Simulation summary

compound & symmetry & system & method & result \\
\hline
sodium thallium telluride (NaTlTe$_{2}$) & #140 & - & HSEsol & computed least direct gap 0.51 eV; density 6.54 g/cm³; energy above competing phases 23 meV/atom \\
chalcopyrite lithium aluminum telluride & - & - & HSEsol & formation energy -0.84 eV per atom \\
Sr2CuPdO4 & P21/m & - & r²SCAN & density 5.77 g/cm³; energy above competing phases 53 meV/atom; cohesive energy 4.73 eV/atom \\
MgNiIn$_{2}$ intermetallic & #63 & - & r²SCAN & bulk modulus 77 GPa \\
tantalum oxide dichloride & #191 & - & r²SCAN & density 3.69 g/cm³; energy above competing phases 66 meV/atom; cohesive energy 5.40 eV/atom \\
TiSiP2N6 & C2/c & - & r²SCAN & magnetic moment 0.00 μB per atom \\
(H3O)2Sr(SO4)2 & R-3 & - & G0W0 with spin-orbit coupling & computed band gap 9.72 eV \\
vanadium(II) fluoride & #164 & - & r2SCAN+rVV10 & computed least direct gap 2.43 eV \\
barium titanium telluride (BaTiTe$_{3}$) & #62 & - & r2SCAN+rVV10 & magnetic moment 0.00 μB per atom \\
rubidium auride & #221 & share: 50 & HSE06 with 50% exact exchange & band gap by HSE06 with 50% exact exchange 0.40 eV \\
ytterbium tantalum telluride (YbTa$_{2}$Te$_{4}$) & #25 & - & r2SCAN+rVV10 & density 9.01 g/cm³; energy above competing phases 204 meV/atom; cohesive energy 4.75 eV/atom \\
sodium tantalum tungsten hydride (Na$_{3}$Ta$_{6}$W$_{8}$H$_{15}$) & #139 & - & r²SCAN & density 12.42 g/cm³; cohesive energy 4.79 eV/atom; states at Fermi level 0.226 per eV per atom \\